Computed values

ditantalum carbide in P$\bar{3}$m1, No. 164, vacancy-assisted lithium migration, on the Ta sublattice, in a pair with one Ta vacancy by DFT-r2SCAN (remark: not checked against measurements; activation energies built on it missed their lab check) -> in-plane migration barrier, (001) plane 3.69 eV, upper bound on the migration barrier for three-dimensional diffusion 6.13 eV, energy of the highest solute–vacancy exchange transition state above the lowest-energy solute–vacancy pair 2.44 eV
Al in Fm-3m, Hf migration by the vacancy mechanism, on Al's site, paired with a vacancy of Al by DFT-r2SCAN (remark: not checked against measurements) -> migration energy for three-dimensional diffusion 1.55 eV, energy of the highest solute–vacancy exchange transition state above the lowest-energy solute–vacancy pair 1.55 eV, E$_{b}$(solute–vacancy), with E$_{b}$ > 0 for attraction 0.12 eV